First-principles data

At the MACE-MPA-0+D3(BJ) (machine-learned potential) level, Al2 Ga1 Lu1 O6 in R3 shows a compression modulus of 200 GPa.
According to PET-MAD-S 1.6 (machine-learned potential), Al5PAs2Sb2 in R3m has a compression modulus of 61 GPa.
At the DFT (LDA) level, Bi2 K1 in Fd-3m shows a compression modulus of 36 GPa.
According to DFT-PBE, cubic sodium sulfide has a compression modulus of 28 GPa. In experiments on it, the bulk modulus is 49.4 GPa (antifluorite).
According to PET-MAD-S 1.6 (machine-learned potential), spinel CdIn2O4 in Fd-3m has a compression modulus of 145 GPa.
At the DFT-PBEsol level, Ca1 Hg5 in P6/mmm shows a compression modulus of 44 GPa.
At the DFT-PBEsol level, cubic Laves phase ScAl2 shows a compression modulus of 93 GPa.
At the CHGNet 0.3.0 (machine-learned potential) level, rock-salt ZrN in Fm-3m shows a compression modulus of 220 GPa. In experiments on it, the bulk modulus is 248 GPa.
According to PET-MAD-S 1.6 (machine-learned potential), Na6LiCuS4 in C2/m has a compression modulus of 30 GPa.
According to PET-OMat-S (machine-learned potential), Co3Ag in P-6m2 has a compression modulus of 151 GPa.
According to DFT-PBEsol, C4 Nb1 Ta3 in Pm-3m has a compression modulus of 339 GPa.
According to DFT-PBE, Hf3 O8 Zr1 in C222 has a compression modulus of 182 GPa.
At the MACE-MPA-0+D3(BJ) (machine-learned potential) level, Br1 Cl1 N2 Ti2 in Pmm2 shows a compression modulus of 46 GPa.
According to DFT-PBEsol, Hf1 N2 Zr1 in P4/mmm has a compression modulus of 281 GPa.
At the DFT-PBEsol level, Mg3Pd3As4 in P-43m shows a compression modulus of 80 GPa.
At the MACE-MPA-0 (machine-learned potential) level, As1 In4 P2 Sb1 in Cm shows a compression modulus of 54 GPa.